Calculated properties

[r²SCAN] La2CdIn [Fm-3m]: atomic volume = 30.9 Å^3/atom
[r2SCAN+rVV10] BiSnGeO5 [P1, triclinic]: calculated lowest direct bandgap = 1.19 eV
[r²SCAN] K2Ba6Cr2ZrTiRu4O24 [C2/m, monoclinic] (remark: the magnetic order is undecided): magnetic moment = 0.00 Bohr magnetons per atom
[r2SCAN+U] VAsO3 [Pnma, orthorhombic]: transport spin polarization for the optimal current direction = 0.00 %, maximum altermagnetic splitting ΔE_max = 0.00 eV, mean altermagnetic spin-splitting energy ⟨ΔE⟩ = 0.000 eV, energy by which the lowest altermagnetic ordering is favored over its best non-AM competitor = -13.8 meV per magnetic atom
[r2SCAN+U] Al2RuVO6 [P1, triclinic]: magnetic moment = 0.10 Bohr magnetons per atom
[HSE] Na2SnOsO6 [R3]: calculated VBM–CBM gap = 1.82 eV
[r²SCAN] rocksalt-derived Mg2NbN3 [C2/m, monoclinic], (10-1)-oriented surface: ionization potential (IP) = 4.51 eV
[r²SCAN] BaTiO [P-1, triclinic]: D_calc = 4.43 g/cm^3, decomposition energy ΔE_d (compound minus competing phases) = 101 meV per atom, cohesion energy = 5.04 eV atom⁻¹, electronic DOS g(E_F) = 0.65 per eV per atom
[r²SCAN] Lu3O4 [Fd-3m]: enthalpy of formation = -3.44 eV atom⁻¹
[r2SCAN+U] Cu2ZnO3 [F222, orthorhombic]: D_calc = 5.97 g/cm^3, decomposition energy ΔE_d (compound minus competing phases) = 39 meV per atom
[r2SCAN+U] Fe21Ti9O40 [P1, triclinic]: enthalpy of formation = -2.19 eV atom⁻¹
[r2SCAN+DMFT at 600 K, paramagnetic] MnNb6O4 [P4/mmm, tetragonal], double counting: following, bands: r2scan, kelvin: 600: gap in the paramagnetic DMFT spectral function = 0.0 eV, DMFT long-time local moment along one axis in the paramagnetic state, maximum over sites = 3.19 μ_B, largest DMFT instantaneous on-site magnetic moment (z component) = 3.50 μ_B
[r2SCAN+rVV10] SrMo6Se6 [P-1, triclinic]: bulk modulus = 50 GPa
[r²SCAN] VRu3 [Pm-3m, cubic]: magnetic moment = 0.00 Bohr magnetons per atom
[r²SCAN] VMnC [Pmn2_1, orthorhombic]: shear modulus G = 103 GPa, Young's modulus E = 253 GPa
[r²SCAN] D019 Fe3Sn, (0001)-oriented surface: γ_surf = 1.50 J/m^2
[r²SCAN] SrZnGa2S5 [Cm, monoclinic]: calculated lowest direct bandgap = 3.08 eV
[r2SCAN+U] Sr2LuMn2FeO9 [P21/c]: bulk modulus = 182 GPa
[HSE] Cs2Au2Sn [P42/mmc]: calculated VBM–CBM gap = 0.00 eV
[r²SCAN] B2S3 (diboron trisulfide) [C2, monoclinic]: enthalpy of formation = -0.46 eV atom⁻¹ [lab value: B2S3 (phase not stated): formation enthalpy -238 kJ/mol, or -0.493 eV/atom (298 K)]
[r²SCAN] LiTcO4 (lithium pertechnetate) [P2_1/c, monoclinic]: enthalpy of formation = -1.79 eV atom⁻¹
[r²SCAN] ScCo2Pt [Pmmn, orthorhombic]: magnetic moment = 0.83 Bohr magnetons per atom
[r2SCAN+rVV10] SnC (tin monocarbide) [P-3m1, trigonal]: D_calc = 4.73 g/cm^3, decomposition energy ΔE_d (compound minus competing phases) = 64 meV per atom, cohesion energy = 5.52 eV atom⁻¹, electronic DOS g(E_F) = 0.15 per eV per atom
[r²SCAN] CuGaO3 [R-3m, rhombohedral]: highest magnetic moment on any atom = 0.99 μ_B, magnetization = 0.00 T, FM stabilisation energy against the most favourable competing order = -1 meV per magnetic atom
[r2SCAN+rVV10] Bi2TaO5 [P2_1/c, monoclinic]: enthalpy of formation = -2.10 eV atom⁻¹
[r2SCAN+U] FeMoO3 [C2/m, monoclinic]: magnetic moment = 0.40 Bohr magnetons per atom
[r2SCAN+rVV10] ZnInGaS4 [I-4, tetragonal]: magnetic moment = 0.00 Bohr magnetons per atom
[GGA-PBEsol] Li7Sc8Cu8BeGa6Al [R3m, rhombohedral]: calculated VBM–CBM gap = 0.00 eV
[r²SCAN] Sc3Co3Ga2Sn [P-62m, hexagonal] (remark: the magnetic order is undecided): magnetic moment = 0.00 Bohr magnetons per atom
[r²SCAN] IrO2 (iridium dioxide) [Pnma, orthorhombic]: D_calc = 10.36 g/cm^3, cohesion energy = 5.05 eV atom⁻¹, electronic DOS g(E_F) = 0.423 per eV per atom [lab value: IrO2 (P42/mnm): density 11.7 g/cm³; IrO2 (tetragonal, P42/mnm): cohesive energy 4.6736 eV per atom (0 K)]
[r²SCAN] Be6AsP3 [I4_1md, tetragonal]: bulk modulus = 93 GPa
[r²SCAN] RhHfO2(BO3) [P2_1/c, monoclinic]: D_calc = 7.71 g/cm^3, decomposition energy ΔE_d (compound minus competing phases) = 137 meV per atom, cohesion energy = 6.41 eV atom⁻¹